First-principles data

Formula & Symmetry & System & Functional & Electron work function [eV] \\
\hline
MoTiNb₂C₄ & No. 119 & (100) facet, 8.8 Å thick & DFT-HSE06 & 3.7 \\